CdHg3S2Se2 (Amm2); PET-MAD-S 1.6 (machine-learned potential); volume per atom 28 Å3/atom